According to r²SCAN+rVV10, one Mg atom on free-standing pristine monolayer 1H-WSe2 (where it lands) has an electrons lost by Mg according to Bader charge analysis of 0.43 e, a Hirshfeld moment on Mg of 0.00 Bohr magnetons, a N↑ − N↓ of 0 Bohr magnetons and a shortest Mg–Se distance d_min of 3.15 Å.
At the r²SCAN+rVV10 level, one Mg atom on free-standing monolayer h-BN with a single N vacancy (where it lands from below) shows an electrons lost by Mg according to Bader charge analysis of 0.59 e, a Hirshfeld moment on Mg of 0.63 Bohr magnetons, a N↑ − N↓ of 1 Bohr magnetons and a shortest Mg–B distance d_min of 2.42 Å.
According to DFT (r2SCAN), Mg on Zn's site at the coherent twin boundary on (111) in ZnSe in F-43m (a rotation twin, charge 0) has a Q_Bader(Mg), site nearest the fault plane of 1.64 e, a nearest-neighbour distance of Mg at the site closest to the fault plane of 2.544 Å, a magnesium Bader net charge away from the fault (bulk-like site) of 1.64 e, a distance between Mg and its closest neighboring atom, far from the fault of 2.541 Å and a relaxation volume at a bulk-like site far from the fault plane of 6.8 Å3.
According to r²SCAN on r²SCAN+rVV10 geometries, a Mg atom (in C5H5Mg; bonded to 5 C, and to 2 O of the surface) of the adsorbed product of the step O-H* + MgCp2 → O-Mg(C5H5)* + CpH on silanol-terminated SiO2 (α-cristobalite, (101) face) with 4.9 single ≡Si–OH sites per nm² (0.61 nm⁻² coverage) (remark: the product may have lower forms) has a ground-state Bader charge of Mg of 1.67 e, an atoms-in-molecules (AIM) charge on Mg with the core vacancy present and its charge counted of 2.21 e and a Bader electrons gained by the adsorbate upon core-hole creation (overestimates the charge transfer) of 0.18.
At the DFT (r2SCAN) level, Zn on Mg's site in MgO in Fm-3m (charge 0, atom: Mg with 6 O at 2.10 Å, 3.0 Å from the defect) shows a ground-state Bader charge of Mg of 1.67 e and a Δq_Bader(Mg) relative to the pristine bulk of 0.00 e.
At the DFT (r2SCAN) level, an excess Mg atom in non-crystalline Ta2N (largest interstitial voids as initial sites, relaxed, arithmetic mean over sites) (remark: a learned potential made the glass) shows a net Bader charge on Mg at the saddle point of the lowest-barrier jump of 1.56 e, a Bader volume of Mg at the transition state of the easiest hop of 5.2 Å3, a μ(Mg) at the saddle point, lowest-barrier hop of 0.0 Bohr magnetons and a nearest-neighbor distance of Mg at the saddle point of the lowest-barrier hop of 2.03 Å.
At the r²SCAN+rVV10 level, Mg adatom on free-standing graphene with a tetravacancy (one C and its three nearest neighbours removed) (adsorbed state, relaxed) shows an electrons lost by Mg according to Bader charge analysis of 1.77 e, a Hirshfeld moment on Mg of 0.00 Bohr magnetons, a N↑ − N↓ of 0 Bohr magnetons and a shortest Mg–C distance d_min of 2.33 Å.
According to DFT (r2SCAN), Mg on Zn's site at the I2 stacking fault on (0001) in ZnO in P63mc (charge 0) has a Q_Bader(Mg), site nearest the fault plane of 1.74 e, a nearest-neighbour distance of Mg at the site closest to the fault plane of 1.965 Å, a magnesium Bader net charge away from the fault (bulk-like site) of 1.74 e, a distance between Mg and its closest neighboring atom, far from the fault of 1.962 Å and a relaxation volume at a bulk-like site far from the fault plane of 0.0 Å3.
At the DFT (r2SCAN) level, Mg on Hf's site next to interstitial H in monoclinic HfO2 in P21/c (charge -1, atom: Mg with 7 O at 2.07 to 2.50 Å and 1 H at 2.09 Å, part of the defect) shows a ground-state Bader charge of Mg of 1.71 e.
According to DFT (r2SCAN), Mg substituted at the Ta position in non-crystalline Ta50N32O18 (sample mean, one value per site) (remark: a learned potential made the glass) has an electrons lost by Mg according to Bader charge analysis of 1.66 e, a volume assigned to magnesium by Bader partitioning of the charge density of 4.8 Å3, a local moment on the Mg atom of 0.0 Bohr magnetons and a nearest-neighbour distance from Mg of 2.04 Å.
According to DFT (r2SCAN), the Mg_Ga–Ga_i complex in β-gallium oxide in C2/m (charge +2, on the Ga site with 4 O at 1.84 to 1.87 Å and the Ga site with 6 O at 1.94 to 2.07 Å, atom: Mg with 6 O at 1.85 to 2.46 Å and 1 Ga at 2.55 Å, part of the defect) has a ground-state Bader charge of Mg of 1.67 e.
At the r²SCAN+rVV10 level, 1T-HfS2 monolayer, free-standing, with one top-side S point vacancy and one Mg atom (binding site reached from above the sheet) shows an electrons lost by Mg according to Bader charge analysis of 0.99 e, a shortest Mg–S distance d_min of 2.53 Å and a shortest Mg–Hf distance d_min of 3.06 Å.
At the DFT (r2SCAN) level, a single Mg interstitial in low-density amorphous SiO2 (net charge 0, mean of per-cell minimum-energy sites) (remark: the glass is a bond-switching model) shows an electrons lost by Mg according to Bader charge analysis of 1.77 e and a N↑ − N↓ of 0 Bohr magnetons.
According to DFT (r2SCAN), MgF2 in P42/mnm (rutile-type structure) has a Bader charge of Mg (on the site beside 6 F) of 1.72 e and a Bader charge of F (on the site beside 3 Mg) of -0.86 e.
At the DFT (r2SCAN) level, cleavage through a sheet of Mg on Si sites in the (111) plane of Si in Fd-3m (1.95 Mg per nm² or 1 per 4 primitive cells of the plane, neutral cell, cut between atomic planes 2.36 Å apart, with Mg on the relaxed surface after cleaving) shows a QTAIM atomic charge q(Mg) of 1.42 e, a closest Mg-Si contact of 2.632 Å and a height of magnesium relative to the outermost substrate atom of 0.27 Å.
At the DFT (r2SCAN) level, an excess Mg atom in non-crystalline Si3N4 (net charge 0, mean of per-cell minimum-energy sites) (remark: a learned potential made the glass; the guest binds to a flaw of the glass in some cells) shows an electrons lost by Mg according to Bader charge analysis of 1.72 e and a N↑ − N↓ of 0 Bohr magnetons.